Computed values

Task: estimate the LDA result for tetragonal Al2 C1 Sc4 Si1 Zr2 (I4/mmm, tetragonal) (remark: doubtful: it includes the strain energy of another functional's geometry).
Answer: Sc₂ZrAlC–Sc₂ZrAlSi mixing energy (P4/mmm endmembers as reference) -6.876 meV/atom